Computed values

Q: What does r2SCAN meta-GGA give for PtAl2 (Fm-3m) (fluorite-type structure, under a constant hydrostatic pressure of 8 GPa, in shear on (001) along [110], other stresses relaxed, stress and strain counted from the hydrostatic state)?
A: The strain normal to the shear plane at 1.4% shear strain is 0.0 %, the strain normal to the shear plane at 3.5% shear strain is -0.1 % and the strain normal to the shear plane at 7% shear strain is -0.6 %.